Computed values

## a-In-Zn-O (cation ratio In:Zn = 1:1), Zn atom (bonded to 4 O; 3.52 Å from the defect) at an O vacancy with one H 4.6 Å away (charge -1; as H on metal; the missing O was bonded to 3 In and 1 Zn; the metals nearest to the vacant site are In at 1.7 Å, In at 2.3 Å, In at 2.5 Å, In at 2.5 Å and Zn at 3.5 Å)
HSE06 on r²SCAN geometries results
remark: such values missed their lab check; a learned potential made the glass; it may ionize in a larger cell; metals trap two of the electrons, and in HSE06 such forms are almost never as stable as charge +1
⁶⁷Zn C_Q: 24.8 MHz

## amorphous InGaZnO_x (In/Ga/Zn molar ratio 2/1/1), Zn atom (bonded to 4 O; 3.52 Å from the defect) at an O vacancy (charge 0; the missing O was bonded to 1 In and 2 Ga; nearest metals In at 1.6 Å, Ga at 1.7 Å, Ga at 2.2 Å, Zn at 3.4 Å and Zn at 3.5 Å)
r2SCAN results
remark: such values missed their lab check; a learned potential made the glass
⁶⁷Zn C_Q: 24.4 MHz
EFG asymmetry parameter η: 0.31

## amorphous InGaZnO_x (In/Ga/Zn molar ratio 1/2/1), Zn atom (bonded to 5 O; 3.04 Å from the defect) at an O vacancy holding one H (charge +1; as H on metal; the missing O was bonded to 1 In, 1 Ga and 1 Zn; nearest metals Ga at 1.8 Å, Zn at 2.3 Å, In at 2.6 Å, Ga at 3.2 Å and Zn at 3.3 Å)
r2SCAN results
remark: such values missed their lab check; a learned potential made the glass
⁶⁷Zn C_Q: 21.3 MHz
EFG asymmetry parameter η: 0.59

## a-Ga-Zn-O (cation ratio Ga:Zn = 2:1), Zn atom (bonded to 4 O at 1.92 to 1.96 Å), defect-free, quenched sample 7
r²SCAN with semicore states results
remark: such values missed their lab check; a learned potential made the glass
⁶⁷Zn C_Q: 26.4 MHz

## amorphous InGaZnO_x (In/Ga/Zn molar ratio 1/3/6), Zn atom (bonded to 4 O; 3.16 Å from the defect) at an O vacancy holding two H (charge 0; as two H on metals; the missing O was bonded to 4 Zn; nearest metals Zn at 1.8 Å, Zn at 2.1 Å, Zn at 2.4 Å, Zn at 2.8 Å and Ga at 3.4 Å)
r2SCAN results
remark: such values missed their lab check; a learned potential made the glass
⁶⁷Zn C_Q: 31.1 MHz
EFG asymmetry parameter η: 0.75

## a-In-Zn-O (cation ratio In:Zn = 2:1), Zn atom (bonded to 5 O; 3.59 Å from the defect) at interstitial H (charge -1; as H on metal; nearest metals Zn at 1.7 Å, In at 1.9 Å, In at 2.7 Å, In at 3.1 Å and In at 3.2 Å)
r2SCAN results
remark: such values missed their lab check; a learned potential made the glass; usually not the lowest form at this charge
⁶⁷Zn C_Q: 12.1 MHz
EFG asymmetry parameter η: 0.50

## a-In-Zn-O (cation ratio In:Zn = 1:3), Zn atom (bonded to 4 O; 3.27 Å from the defect) at interstitial H (charge +1; as a hydroxyl; nearest metals Zn at 2.3 Å, Zn at 2.4 Å, In at 2.6 Å, In at 2.8 Å and In at 2.9 Å)
LAK on r²SCAN geometries results
remark: such values missed their lab check; a learned potential made the glass
⁶⁷Zn C_Q: 13.4 MHz

## a-Ga-Zn-O (cation ratio Ga:Zn = 1:5), Zn atom (bonded to 4 O; to 5 O without the defect; 2.54 Å from the defect) at an O vacancy (charge +2; the missing O was bonded to 4 Zn; nearest metals Zn at 2.1 Å, Zn at 2.4 Å, Zn at 2.5 Å, Zn at 2.5 Å and Zn at 3.0 Å)
LAK on r²SCAN geometries results
remark: such values missed their lab check; a learned potential made the glass
⁶⁷Zn C_Q: -7.9 MHz

## amorphous InGaZnO_x (In/Ga/Zn molar ratio 2/1/3), Zn atom (bonded to 4 O; 3.11 Å from the defect) at interstitial H (charge +1; as a hydroxyl; nearest metals In at 2.5 Å, In at 2.7 Å, In at 2.8 Å, Zn at 2.9 Å and Zn at 3.1 Å)
LAK on r²SCAN geometries results
remark: such values missed their lab check; a learned potential made the glass
⁶⁷Zn C_Q: 17.6 MHz

## a-In-Zn-O (cation ratio In:Zn = 1:5), Zn atom (bonded to 4 O; 3.99 Å from the defect) at interstitial H (charge -1; as H on metal; nearest metals Zn at 1.6 Å, In at 1.9 Å, Zn at 2.2 Å, Zn at 3.1 Å and In at 3.2 Å)
r2SCAN results
remark: such values missed their lab check; a learned potential made the glass; usually not the lowest form at this charge; includes a lasting rearrangement of the glass
⁶⁷Zn C_Q: 23.2 MHz
EFG asymmetry parameter η: 0.58

## amorphous Ga-Zn oxide (Ga:Zn = 1:2), Zn atom (bonded to 4 O; 3.96 Å from the defect) at interstitial H (charge -1; as a hydroxyl; nearest metals Ga at 2.5 Å, Zn at 2.6 Å, Zn at 2.7 Å, Zn at 2.8 Å and Ga at 2.8 Å)
LAK on r²SCAN geometries results
remark: such values missed their lab check; a learned potential made the glass; metals trap two of the electrons, and in HSE06 such forms are almost never as stable as charge +1
⁶⁷Zn C_Q: 12.2 MHz

## amorphous Ga-Zn oxide (Ga:Zn = 1:1), Zn atom (bonded to 4 O at 1.95 to 2.03 Å), defect-free, quenched sample 4
LAK on r²SCAN geometries results
remark: such values missed their lab check; a learned potential made the glass
⁶⁷Zn C_Q: 12.8 MHz

## amorphous InGaZnO_x (In/Ga/Zn molar ratio 5/1/3), Zn atom (bonded to 4 O at 1.96 to 2.05 Å), defect-free, quenched sample 6
r²SCAN with semicore states results
remark: such values missed their lab check; a learned potential made the glass
⁶⁷Zn C_Q: -21.7 MHz

## amorphous InGaZnO_x (In/Ga/Zn molar ratio 1/1/2), Zn atom (bonded to 4 O; 3.83 Å from the defect) at interstitial H (charge -1; as H on metal; nearest metals Zn at 1.6 Å, In at 1.9 Å, Ga at 2.5 Å, Ga at 3.0 Å and Ga at 3.4 Å)
LAK on r²SCAN geometries results
remark: such values missed their lab check; a learned potential made the glass; usually not the lowest form at this charge; includes a lasting rearrangement of the glass
⁶⁷Zn C_Q: -9.4 MHz

## amorphous In-Zn oxide (In:Zn = 5:1), Zn atom (bonded to 5 O; to 4 O without the defect; 2.65 Å from the defect) at an O vacancy holding one H (charge +1; as H on metal; the missing O was bonded to 2 In and 1 Zn; nearest metals Zn at 1.9 Å, In at 2.2 Å, In at 2.6 Å, Zn at 2.7 Å and In at 3.3 Å)
HSE06 on r²SCAN geometries results
remark: such values missed their lab check; a learned potential made the glass; includes a lasting rearrangement of the glass
⁶⁷Zn C_Q: -20.5 MHz

## a-In-Zn-O (cation ratio In:Zn = 1:2), Zn atom (bonded to 4 O; 3.70 Å from the defect) at an O vacancy holding one H (charge +1; as H on metal; the missing O was bonded to 2 In and 2 Zn; nearest metals Zn at 1.9 Å, In at 2.3 Å, Zn at 2.6 Å, In at 2.7 Å and Zn at 3.1 Å)
LAK on r²SCAN geometries results
remark: such values missed their lab check; a learned potential made the glass
⁶⁷Zn C_Q: 15.5 MHz